Simulation summary

Compound & Space group & Method & Result & expt. \\
\hline
MnCu$_{2}$ & P4/nmm, no. 129 & r²SCAN & crystal density 8.07 g/cm^3; signed distance to the hull of all other phases (positive above) 51 meV atom⁻¹; cohesive energy 3.68 eV atom⁻¹; electronic density of states at the Fermi level N(E$_{F}$) 0.34 per eV per atom & - \\
CoF3 & I4/mcm & r2SCAN+U & crystal density 3.49 g/cm^3; signed distance to the hull of all other phases (positive above) 18 meV atom⁻¹ & CoF3 (phase not stated): density 3.88 g/cm³ (hexagonal crystals) \\
La$_{2}$CoNi$_{9}$ & Immm, no. 71 & r²SCAN & crystal density 8.51 g/cm^3; signed distance to the hull of all other phases (positive above) 19 meV atom⁻¹; cohesive energy 4.74 eV atom⁻¹; electronic density of states at the Fermi level N(E$_{F}$) 0.68 per eV per atom & - \\
Bi$_{2}$FeTe$_{5}$ & P-1, no. 2 & r2SCAN+rVV10 & crystal density 7.16 g/cm^3; signed distance to the hull of all other phases (positive above) 58 meV atom⁻¹; cohesive energy 2.96 eV atom⁻¹; electronic density of states at the Fermi level N(E$_{F}$) 0.24 per eV per atom & - \\
NaCdBi & P4/nmm, no. 129 & r2SCAN+rVV10 & crystal density 6.73 g/cm^3; signed distance to the hull of all other phases (positive above) 12 meV atom⁻¹; cohesive energy 1.99 eV atom⁻¹; electronic density of states at the Fermi level N(E$_{F}$) 0.00 per eV per atom & - \\
Co$_{5}$Ni & P-3m1, no. 164 & r²SCAN & crystal density 8.97 g/cm^3; signed distance to the hull of all other phases (positive above) 29 meV atom⁻¹; cohesive energy 4.70 eV atom⁻¹; electronic density of states at the Fermi level N(E$_{F}$) 0.73 per eV per atom & - \\
defect chalcopyrite HgGa$_{2}$Se$_{4}$ & I-4, no. 82 & r2SCAN+rVV10 & crystal density 6.10 g/cm^3; signed distance to the hull of all other phases (positive above) -28 meV atom⁻¹; cohesive energy 3.11 eV atom⁻¹ & density 6.18 g/cm³ (defect chalcopyrite) \\
delafossite CuRhO$_{2}$ & - & r2SCAN+rVV10 & crystal density 7.12 g/cm^3; cohesive energy 4.73 eV atom⁻¹ & - \\
CaFeIn & I4/mmm & r²SCAN & crystal density 5.02 g/cm^3; signed distance to the hull of all other phases (positive above) 49 meV atom⁻¹; cohesive energy 3.39 eV atom⁻¹; electronic density of states at the Fermi level N(E$_{F}$) 0.53 per eV per atom & - \\
P$_{2}$SeS$_{4}$ & I-4, no. 82 & r²SCAN & crystal density 2.54 g/cm^3; signed distance to the hull of all other phases (positive above) 74 meV atom⁻¹; cohesive energy 3.14 eV atom⁻¹ & - \\
V$_{4}$Mn$_{4}$C & P4/mmm, no. 123 & r²SCAN & crystal density 6.60 g/cm^3; signed distance to the hull of all other phases (positive above) 46 meV atom⁻¹; cohesive energy 4.62 eV atom⁻¹; electronic density of states at the Fermi level N(E$_{F}$) 0.47 per eV per atom & - \\
KSrNbVO6 & Fddd & r²SCAN & crystal density 5.04 g/cm^3; signed distance to the hull of all other phases (positive above) 49 meV atom⁻¹; cohesive energy 5.95 eV atom⁻¹ & - \\